DFT results

Compound & Space group & System & Method & Result \\
\hline
1T-SiTe2 & - & Au on the Si site, 11.1% Au doping & HSE06 hybrid DFT & electronic density of states near the Fermi level (within about 0.4 eV) 0.301 states/eV per atom \\
Se8 Sn1 Ta1 Zr2 & - & two-dimensional structure & DFT (PBEsol) & electronic density of states near the Fermi level (within about 0.4 eV) 0.269 states/eV per atom \\
Ba1 Sb3 & C2/m & - & SOGGA & electronic density of states near the Fermi level (within about 0.4 eV) 0.262 states/eV per atom \\
Ge6Si5C3 & Cm & neutral C vacancy (next to 1 Ge and 3 Si), 28-atom cell & HSE06 hybrid DFT & electronic density of states near the Fermi level (within about 0.4 eV) 0.100 states/eV per atom \\
Al4 Co2 Pt1 Ru1 & P4/mmm & - & DFT (PBEsol) & electronic density of states near the Fermi level (within about 0.4 eV) 0.380 states/eV per atom \\
Au3 Pt5 Ti1 & Imm2 & - & r2SCAN meta-GGA & electronic density of states near the Fermi level (within about 0.4 eV) 0.547 states/eV per atom; E_mix (ref. TiPt8 and TiAu8, both I4/mmm) 10.94 meV per atom \\
P3 Ti4 & I-43d & Se on the P site, 1 of 12 replaced & mBEEF & electronic density of states near the Fermi level (within about 0.4 eV) 0.689 states/eV per atom \\
AgAl & P3m1 & Zn substituting for Al (site 1 of 3), 3.7% Zn & DFT (PBEsol) & electronic density of states near the Fermi level (within about 0.4 eV) 0.298 states/eV per atom \\
Nb3 Sb1 & Pm-3n & neutral vacancy on the Sb sublattice, 32-site supercell & r2SCAN meta-GGA & electronic density of states near the Fermi level (within about 0.4 eV) 0.881 states/eV per atom \\
Mo3 Ru1 & Pm-3n & - & HSEsol & electronic density of states near the Fermi level (within about 0.4 eV) 0.851 states/eV per atom \\
S8 Sn3 Ta1 & P2/m & neutral vacancy on the S sublattice (site 2 of 4), 24-site supercell & HSE06+D3(BJ) & electronic density of states near the Fermi level (within about 0.4 eV) 0.115 states/eV per atom \\
Sb2 Sn1 Zr5 & C2/c & In on the Sn site, 1 of 4 replaced & DFT (PBEsol) & electronic density of states near the Fermi level (within about 0.4 eV) 0.775 states/eV per atom \\
Ga2AlNAs2 & Cm & neutral Al vacancy, 36-atom cell & r2SCAN meta-GGA & electronic density of states near the Fermi level (within about 0.4 eV) 0.202 states/eV per atom \\
C1 Nb6 P2 & C2/m & - & rMS-RPBEl & electronic density of states near the Fermi level (within about 0.4 eV) 0.446 states/eV per atom \\
Al5 Ba1 In1 Sr4 & P-6m2 & - & optB86b-vdW & electronic density of states near the Fermi level (within about 0.4 eV) 0.604 states/eV per atom \\
W3Ru3Pt2 & Pmmm & neutral Ru-on-W antisite (next to 4 Pt, 4 Ru and 4 W), 32-atom cell & DFT (PBEsol) & electronic density of states near the Fermi level (within about 0.4 eV) 0.647 states/eV per atom \\
HfCrPt6 & P4/mmm & - & AM05+SOC & electronic density of states near the Fermi level (within about 0.4 eV) 0.851 states/eV per atom; maximum site-projected spin moment 2.933 μB; maximum absolute m_orb over all atomic sites 0.139 μB \\
Ra2LuMoO6 & Fm-3m & - & DFT (PBEsol) & electronic density of states near the Fermi level (within about 0.4 eV) 0.371 states/eV per atom \\
O4 Ti1 W1 & I-4m2 & - & HSE06 hybrid DFT & electronic density of states near the Fermi level (within about 0.4 eV) 0.226 states/eV per atom \\
Cu3 S4 Sb1 & Pmn2_1 & As on the S site (site 2 of 3), 1 of 16 replaced & DFT (PBEsol) & electronic density of states near the Fermi level (within about 0.4 eV) 0.371 states/eV per atom \\
C1 N2 Nb3 & P-6m2 & O on the N site (site 2 of 3), 1 of 16 replaced & r2SCAN meta-GGA & electronic density of states near the Fermi level (within about 0.4 eV) 0.355 states/eV per atom \\
Au2 Ca1 Sr2 & P4/mbm & - & DFT (PBEsol) & electronic density of states near the Fermi level (within about 0.4 eV) 0.589 states/eV per atom \\
Ti3Ge & Pm-3n & neutral Ti-on-Ge antisite, 32-atom cell & r2SCAN+SOC & electronic density of states near the Fermi level (within about 0.4 eV) 1.263 states/eV per atom \\
Ir3 Nb1 & Pm-3m & Co on the Ir site, 16.7% Co doping & DFT-LDA & electronic density of states near the Fermi level (within about 0.4 eV) 0.583 states/eV per atom \\